formula, symmetry, theory, result
BiPd2Te, "P-6m2, no. 187", r2SCAN+rVV10, "total solar absorptance of a smooth, flat surface 30 %; plasmonic quality factor −ε1/ε2 at 633 nm 0.82; reflectance R at λ = 633 nm 70 %"
Li2Mg2In, R3m, r²SCAN, "total solar absorptance of a smooth, flat surface 31 %; plasmonic quality factor −ε1/ε2 at 300 nm 2.47; reflectance R at λ = 300 nm 78 %; visible light transmittance of a film 10 nm thick 17 %; reflectance difference between polarizations at 300 nm 1 points; intermediate-to-maximum principal plasma frequency ratio 1"